{"compound": "RbSmSe2", "space_group": "R-3m", "method": "derived from HSE06 and from r2SCAN's bands with HSE06's correction to the gap (with spin-orbit coupling)", "remark": "4f levels left out", "calculated band gap with spin-orbit coupling [eV]": 2.49}